Formula; Case; Functional; Remark; BE(Hf 4f7/2) relative to E_vac of the surface prior to adsorption (single-line experimental calibration) [eV]
HfO2 (amorphous, 6.7 surface OH per nm²); "surface Hf atom (bonded to 6 O, and to N of the adsorbate; 3.1 Å below the adsorbate-free surface's top heavy atom) beside the adsorbed product of the step O-H* + O-Hf(C5H5)(NMe2)2* → (O)2Hf(C5H5)(NMe2)* + HNMe2 (earlier: HfCp(NMe2)3 binds at O-H and loses NMe2 as HNMe2), coverage = 0.84/nm2"; r2SCAN ΔSCF on r2SCAN+rVV10 geometries; "its lab check passed, but had no case like this; one small patch, and a learned potential made the glass; its calibration, in a metal, may not carry over; the product may have lower forms; less sure for a transition metal in a compound"; 20.96